First-principles data

GdBiO₃ (R3̄) by r2SCAN, with HSE06's ε∞ => highest zone-centre phonon wavenumber with the longitudinal-optical (LO) correction 611 cm-1
CdSnSbP (I2₁2₁2₁) by r2SCAN+rVV10 => formation energy from the elements -0.06 eV atom⁻¹
Na3GdI6 (C2) by r2SCAN+rVV10 => shear modulus 8 GPa, Young's modulus E 20 GPa
Ti₃MoC₃(010) (Cmcm) by PBEsol => surface formation energy 1.85 J m-2
TlCuHfSe3 (Cmcm) by r2SCAN+rVV10 => cell volume per atom 23.2 Å³ per atom
Cu₂ZnIn₂S₅ (Cm) by the study of doping limits (r2SCAN, against HSE06's band edges) => n-type pinning energy below the CBM 0.20 eV, p-type pinning level E_pin − E_VBM 0.12 eV, larger of the n-type and p-type doping limits 0.20 eV
GaRuO₄ (P2₁/c) by r2SCAN => cell volume per atom 10.3 Å³ per atom
Mg4Ag5In (P4/mmm) by r2SCAN => magnetic moment 0.00 Bohr magnetons per atom
CdGa4Sb4Se (Cm) by r2SCAN+rVV10 => conduction-band effective mass 0.05 m_0
BaGa(BO3)F2 (P63/m) by r2SCAN => bulk modulus B 76 GPa
Al₄GeC₄ (P6₃mc) by r2SCAN => mass density 3.64 g/cc, energy relative to competing phases 121 meV per atom, cohesive energy (E_coh) 5.47 eV atom⁻¹
AcAu₃Ge(112) (I4mm) by r2SCAN (remark: on the Ge side of (112), O next to Ac, H to Ge) => E_FS(H₂O dissociation, adjacent fragments, r²SCAN) -1.22 eV
Pd₂InO₄ (I4₁/a) by r2SCAN => shear modulus 69 GPa, Young's modulus E 182 GPa
BaSn(PO₄)₂ (C2/m) by r2SCAN => bulk modulus B 68 GPa
MnAl2 (P4/mmm), (001) surface by r2SCAN => workfunction 4.18 eV
1T-TaTe₂(0001) (P3̄m1) by r2SCAN+rVV10 => surface formation energy 0.19 J m-2